Computed values

hexagonal Ti5Si3 (P6_3/mcm), Mn5Si3 structure, under uniaxial tensile stress along [2-1-10] | r²SCAN (remark: run without spin, though a magnetic state lies lower at the highest stress) | interatomic distance of the most elongated Ti-Si neighbor pair at 12.5% strain in tension 2.813 Å | interatomic distance of the most elongated Ti-Si neighbor pair at 15% strain in tension 2.872 Å | interatomic distance of the most elongated Ti-Si neighbor pair at 17.5% strain in tension 2.935 Å | interatomic distance of the most elongated Ti-Si neighbor pair at 20% strain in tension 3.036 Å | interatomic distance of the most elongated Ti-Si neighbor pair at 22.5% strain in tension 3.158 Å
Ir(acac)(CO)2 on O-covered Ir(211) at 7.7 O per nm², 1.82 nm² cell, acac: acetylacetonate | RPBE//rev-vdW-DF2 (remark: the same calculation in rev-vdW-DF2 missed its lab check on clean surfaces; an adsorbed state may be short-lived; it may split as it lands) | adsorption energy (negative values indicate binding) 1.96 eV | adsorption energy difference from the bare surface (positive if weaker) 3.93 eV
hydroxyl-terminated β-Ga2O3(010), 5.8 terminal OH and 5.8 bridging OH per nm², reaction O-In(NMe2)2* + H2O → O-In(NMe2)(OH)* + HNMe2 (co-reactant's ligand exchange; following O-H* + In(NMe2)3 → O-In(NMe2)2* + HNMe2; the grafted In is bonded to one O and two OH of the surface), slab model with a 1.37 nm² lateral cell | r2SCAN+rVV10 (remark: this method missed its lab check on barriers; a barrierless path may exist; a higher saddle may lie on the way; the saddle covers only a later part of the step) | activation energy from the start of the reaction path 0.04 eV | ETS − E(separated reactants) -1.24 eV
aqueous-phase Si–Si bond scission by water (aided by NH3) in the SiH(SiH3)(OH)-SiH3 cluster model of Si, explicit solvation by 3 further H2O, 1 mol dm⁻³ etchant, by an associative mechanism | ωB97M-V/SMD//B3LYP-D4 (remark: this method missed its lab check) | gas-phase ΔEel part of the activation Gibbs energy at 25 °C 45.3 kJ/mol | continuum solvation component of the Gibbs free energy barrier at 25 °C -61.6 kJ/mol | vibrational zero-point term in the activation Gibbs energy at T = 25 °C 12.1 kJ/mol | ΔH_therm contribution to ΔG‡(25 °C) -2.8 kJ/mol | entropic contribution (−TΔS‡) to the Gibbs free energy of activation at 25 °C 58.8 kJ/mol
gaseous CoCl2(OMe2), name: dichloro(dimethyl ether)cobalt | binary-encounter-Bethe (BEB) theory on Hartree-Fock orbitals with an ωB97M-V threshold (remark: not checked against measurements; Hartree-Fock's electronic state differs from DFT's, so it's rougher) | kiz (Maxwellian, Te = 2 eV) 2.8e-16 m³/s
gaseous AlCl2(NH3), name: amminedichloroaluminium | binary-encounter-Bethe (BEB) theory on Hartree-Fock orbitals with an ωB97M-V threshold (remark: this method missed its lab check) | maximum total electron ionization cross section σ_max 12.5 Å²
AlF3, recoiling F atom, α-AlF3 structure, bonded to 2 Al, 176-atom cell at 0 K, kicked along [0.7 0.3 -1 0.95], 28° from pointing at a bonded neighbour, on a line that passes 0.8 Å from the F atom 5.0 Å ahead, one trajectory after a recoil of 42.8 eV | HSE06 on r2SCAN geometries (remark: not checked against measurements) | stored defect energy after relaxation 5.56 eV
La-doped antipolar orthorhombic Pbca ZrO2 with 12.5% La on the cation sites and 3.12% charge-compensating O vacancies on the O sites, polar-phase (111) in-plane lattice, ε∥ = 0%, this phase in its lowest-energy epitaxial orientation, single quasirandom Zr28La4O62 supercell | r2SCAN+rVV10 | crystal volume per cation-sublattice site 35.04 Å3 | average in-plane stress (positive = tensile, negative = compressive) 0.1 GPa
monoclinic HfO2 (P2_1/c), (Nb(Hf)–Zr(Hf)) defect complex, charge -1, spin 1, about C1 symmetry, nucleus: O with 3 Hf at 2.13 to 2.21 Å and 1 Nb at 2.22 Å, 2.22 Å from the atom with the most spin | HSE06 | ¹⁷O isotropic hyperfine coupling constant 1.48 MHz | axial component of the ¹⁷O hyperfine tensor, (A∥ − A_iso)/2 -1.66 MHz | nuclear quadrupole coupling constant of ¹⁷O -0.78 MHz | quadrupolar asymmetry parameter ηQ 0.13 | Voronoi atomic spin population ρ 0.062 electrons | PAW-sphere p spin population of the atom 0.011 electrons
cubic MgO (Fm-3m), vacancy-assisted diffusion of substitutional S on O sites, path: the lowest for long-range travel, charge 0 | HSE06 (remark: not checked against measurements) | activation energy for migration 4.97 eV
As vacancy close to the interface between Al2O3 and the As-terminated GaAs(001) surface, 9.4 Å into the GaAs from interface 1, the upper As-terminated (001) face of GaAs against Al2O3, at a site bonded to 4 Ga | HSE06 (remark: one site in one model) | net spin moment, q = +1 0.00 Bohr magnetons | shortest Ga-Ga distance across the vacancy in charge state +1 2.92 Å
bixbyite-structure In2O3(111) surface hydroxylated with 3.4 bridge-bonded OH per nm², reaction O-GaEt2* + H2O → O-GaEt(OH)* + C2H6 (co-reactant's ligand exchange; following O-H* + GaEt3 → O-GaEt2* + C2H6; the grafted Ga is bonded to one O and one OH of the surface), slab model with a 1.78 nm² lateral cell | transition-state theory on RPBE//r2SCAN+rVV10 (remark: r2SCAN+rVV10 missed its lab check on barriers; a higher saddle may lie on the way; the barrier may be largely the molecule's release from another site) | log10(rate/s⁻¹) per free site from the gas at 1 Torr, 200 °C -5.5 | log10(rate/s⁻¹) per free site from the gas at 1 Torr, 300 °C -4.2 | log10(rate/s⁻¹) per free site from the gas at 1 Torr, 400 °C -3.3 | log k (base 10, s⁻¹) referenced to the adsorbed state, T = 100 °C -0.6 | log k (base 10, s⁻¹) referenced to the adsorbed state, T = 200 °C 2.3 | log k (base 10, s⁻¹) referenced to the adsorbed state, T = 300 °C 4.1